Calculated properties

Calculations on PbBrI (space group R3m) (-1.2% isotropic strain within the (0001) plane) with rev-vdW-DF2 yield a volume per atom of 39 Å^3/atom.
Calculations on PdNiGe2 (space group Pmc21) (-1.5% uniaxial strain along [010]) with DFT-PBEsol yield a volume per atom of 14 Å^3/atom.